At the r2SCAN level, Ni4LiSb (space group C2/m) shows a mean distance from the Li site to its 12 nearest neighbours of 2.600 Å.